First-principles data

Calculations on the band of the bend of OH bonded to Ga (the higher in wavenumber of 2 such; one mode per cell) on amorphous InGaZnO₄ slab bearing 6.9 OH per square nanometer of surface (cell area 1.2 nm²) with GGA-PBEsol (remark: such values missed their lab check in r2SCAN+rVV10; one small patch, and a learned potential made the glass) yield a ν̃_harm of 1016 1/cm.